Simulation summary

trigonal Al2NP [P3m1], V(Al)^{0} (4-fold site), 36-atom cell by DFT-LDA (remark: doubtful: the moment doesn't fit the electron count, so bands are partly filled on this k-mesh) → total spin moment ms of the cell 0.847 μ_B, highest spin magnetic moment among all atomic sites 0.079 μ_B
monoclinic Bi2Sb2Se3Te3 [Cm] by PBE+D3 (remark: doubtful: the gap is so narrow that the bands may be inverted) → harmonic average of the effective mass of holes over crystal directions 0.278 m0
hexagonal zirconium disulfide (ZrS2) [P63mc], freestanding sheet, 1 layer by HSE06@PBE → electron affinity χ 4.84 eV
rhombohedral ordered Ga0.5Al1.5O3(11-20) slab [R-3], 4.8 Å film by DFT (PBE) → ionization energy 6.85 eV
tetragonal LiFeP(100) slab [P4/nmm], 7.3 Å film by DFT (PBEsol) (remark: doubtful) → workfunction 4.29 eV
tetragonal potassium tetrafluorogallate (KGaF4) [I-4m2], (100) slab, 3.7 Å film by LAK → ionization energy 8.39 eV
AgInS2 [Pna21], (100) surface, 10.5 Å film by PW91 → ionization energy 5.77 eV
orthorhombic hafnium oxide (HfO2) [P21212], N(O) (site 3 of 3), 12.5% N by DFT (PBEsol) → cell length a 5.124 Å, b-axis lattice constant 5.124 Å, unit-cell parameter c 4.918 Å, mean dopant–neighbour distance over the 3 closest atoms 2.166 Å, ΔV/V (per-atom volumes) 1.342 %
monoclinic ordered InSe0.5S0.5 [Cm], freestanding sheet, 1 layer by HSE06@PBE → theoretical Eg (direct) 2.816 eV
3C-silicon carbide(110) slab, 12.3 Å film, hydrogen-capped by DFT (PBEsol) → electron affinity χ 3.35 eV
CuPt-ordered GaAs0.5Sb0.5(11-20) slab [R3m], 4.2 Å film by DFT (PBEsol) → ionization energy 5.06 eV
trigonal MgZn5O6 [P31m] by rigid-ion Morse (force field) → K0 145 GPa
hexagonal Nb3CN2 [P-6m2], Hf(Nb) (next to 3 C and 3 N), 1 in 12 by DFT (PBE) (remark: doubtful: it includes the strain energy of another functional's geometry) → substitution energy E_sub 0.09 eV
trigonal Ga3As2Sb [P3m1], Sn(Sb), 1 in 4 by DFT (PBEsol) → cell length a 4.106 Å, unit-cell parameter c 10.21 Å, mean dopant–neighbour distance over the 4 closest atoms 2.588 Å, ΔV/V (per-atom volumes) -0.181 %
SbVS4 [P2/m], sheet, 1 layer by rVV10 (remark: doubtful) → workfunction 5.76 eV
fcc calcium(110) slab, 17.4 Å film by DFT (PBEsol) → slab thickness d between the centres of the outermost atoms 15.32 Å